DFT results

r²SCAN with HSE06 band edges gives the Se self-interstitial in Zn3BeSe4 in P-43m, no. 215 a number of singly occupied orbitals in the +2 charge state of 0.00, a number of singly occupied orbitals in the +1 charge state of 1, a number of singly occupied orbitals in the 0 charge state of 0.00 and a number of singly occupied orbitals in the -2 charge state of 0.00.
r²SCAN with HSE06 band edges predicts that an O vacancy defect in lanthanum oxyselenide in P-3m1, no. 164 (remark: further charges may be stable) has a number of singly occupied orbitals in the +2 charge state of 0.00, a number of singly occupied orbitals in the +1 charge state of 1 and a number of singly occupied orbitals in the 0 charge state of 0.00.
r²SCAN with HSE06 band edges gives a La-for-Ca substitution in ordered Sr0.2Ca0.8O in C2/m, no. 12 (4i site at (0.4, 0, 0.6)) (remark: further charges may be stable) a number of singly occupied orbitals in the +1 charge state of 0.00 and a number of singly occupied orbitals in the 0 charge state of 1.
r²SCAN with HSE06 band edges gives a Ga vacancy defect in ordered In0.5Ga1.5O3 in P-1, no. 2 (2i site at (0.11, 0.17, 0.71)) a number of singly occupied orbitals in the -2 charge state of 1 and a number of singly occupied orbitals in the -3 charge state of 0.00.
r²SCAN with HSE06 band edges predicts that a Mg-for-Al substitution in Al2(CN2)3 in R-3c, no. 167 (remark: further charges may be stable) has a number of singly occupied orbitals in the 0 charge state of 1 and a number of singly occupied orbitals in the -1 charge state of 0.00.
r²SCAN with HSE06 band edges gives the O self-interstitial in K2Zn(H2P2O7)2·2H2O in P-1, no. 2 a number of singly occupied orbitals in the +2 charge state of 0.00, a number of singly occupied orbitals in the +1 charge state of 1, a number of singly occupied orbitals in the 0 charge state of 0.00, a number of singly occupied orbitals in the -1 charge state of 1 and a number of singly occupied orbitals in the -2 charge state of 0.00.
r²SCAN with HSE06 band edges gives a N vacancy defect in SrMgP3O2N5 in P21/c, no. 14 (4e (0.32, 0.02, 0.7)) (remark: further charges may be stable) a number of singly occupied orbitals in the +1 charge state of 0.00, a number of singly occupied orbitals in the 0 charge state of 1 and a number of singly occupied orbitals in the -1 charge state of 0.00.
r²SCAN with HSE06 band edges predicts that Li on Ca's site in dolomite CaMg(CO3)2 in R-3 (remark: further charges may be stable) has a number of singly occupied orbitals in the 0 charge state of 1 and a number of singly occupied orbitals in the -1 charge state of 0.00.
r²SCAN with HSE06 band edges gives a N-for-O substitution in magnesium peroxide in Pa-3, no. 205 a number of singly occupied orbitals in the +1 charge state of 0.00, a number of singly occupied orbitals in the 0 charge state of 1 and a number of singly occupied orbitals in the -1 charge state of 0.00.
r²SCAN with HSE06 band edges predicts that an Al-for-Si substitution in akimotoite (magnesium metasilicate) (remark: further charges may be stable) has a number of singly occupied orbitals in the 0 charge state of 1 and a number of singly occupied orbitals in the -1 charge state of 0.00.
r²SCAN+rVV10 with HSE06 band edges gives a P vacancy defect in CuP2Se in Pbca, no. 61 (Wyckoff 8c, x = 0.2, y = 0.52, z = 1.0) (remark: further charges may be stable) a number of singly occupied orbitals in the 0 charge state of 1, a number of singly occupied orbitals in the -1 charge state of 0.00 and a number of singly occupied orbitals in the -2 charge state of 1.
r²SCAN with HSE06 band edges predicts that a Mg-for-Y substitution in A-type yttrium oxide in P-3m1, no. 164 (remark: further charges may be stable) has a number of singly occupied orbitals in the +1 charge state of 0.00, a number of singly occupied orbitals in the 0 charge state of 1 and a number of singly occupied orbitals in the -1 charge state of 0.00.
r²SCAN+rVV10 with HSE06 band edges gives S on Cl's site in C11H16Cl3N5Pd in P-1 (site 2i at 0.05 0.89 0.79) a number of singly occupied orbitals in the 0 charge state of 1 and a number of singly occupied orbitals in the -1 charge state of 0.00.
r²SCAN with HSE06 band edges gives a Mg-for-Ga substitution in Ba2InGaO5 in Imma, no. 74 (remark: further charges may be stable) a number of singly occupied orbitals in the 0 charge state of 1 and a number of singly occupied orbitals in the -1 charge state of 0.00.
r²SCAN with HSE06 band edges predicts that a F-for-S substitution in ordered CuIn0.5Al0.5S2 in I-4, no. 82 has a number of singly occupied orbitals in the +1 charge state of 0.00, a number of singly occupied orbitals in the 0 charge state of 1 and a number of singly occupied orbitals in the -1 charge state of 0.00.
r²SCAN with HSE06 band edges gives B on Ge's site in NbRhGe in F-43m (remark: further charges may be stable) a number of singly occupied orbitals in the 0 charge state of 1 and a number of singly occupied orbitals in the -1 charge state of 0.00.